Simulation summary

compound  symmetry  case  functional  remark  N(E) within ~0.4 eV of E$_F$ [states/eV per atom]
trigonal ordered Sn$_{0.125}$Ge$_{0.75}$Si$_{0.125}$  #156  point defect Ga$_{Sn}$, 1/4 substitution  GFN1-xTB (tight binding)  -  0.123
tetragonal Ti$_2$CN  #123  vanadium-on-Ti substitution (next to 4 C and 2 N), 1/16 substitution  DFT-r2SCAN  -  0.317
orthorhombic NbW$_3$S$_8$  #25  neutral point defect v$_{S}$ (site 2 of 4), simulation box of 24 atoms  DFT-r2SCAN  -  0.169
hexagonal TaNb$_2$N$_3$  #187  point defect W$_{Nb}$, 1/8 substitution  DFT-PBE  doubtful: the average over energy may be far from the value at the Fermi level itself, and can even change the other way  0.098
rhombohedral Bi$_7$Sb  #166  dopants far apart  DFT-r2SCAN  doubtful  0.131
orthorhombic TiWTa$_2$Ge$_4$Si$_4$  #21  -  DFT-PBE  -  0.358
monoclinic Hf$_2$P$_3$I$_3$  #6  -  rev-vdW-DF2  -  0.224
tetragonal LaNi$_2$SnSi  #107  point defect As$_{Si}$, 1/5 substitution  DFT-PBEsol  -  0.714